Simulation summary

Q: What does PW91 give for trigonal Al₄N₃P (space group P3m1, #156)?
A: The DOS within ~0.2 eV of E_F is 0.054 states/eV per atom.

Q: What does PBE+D3(BJ) give for hexagonal VReS₂Te₂ (space group P6̄m2, #187)?
A: The DOS within ~0.2 eV of E_F is 0.544 states/eV per atom.

Q: What does PBEsol give for CrFeP2 (space group P-3m1)?
A: The DOS within ~0.2 eV of E_F is 0.694 states/eV per atom and the mean Fermi velocity ⟨v_F⟩ is 2.261 10⁵ m/s.

Q: What does LAK give for NbCr2MoP4 (space group Pm) (at 6 GPa)?
A: The DOS within ~0.2 eV of E_F is 0.508 states/eV per atom, the degree of spin polarisation around E_F is 11.79 % and the largest on-site spin moment is 2.955 μ_B.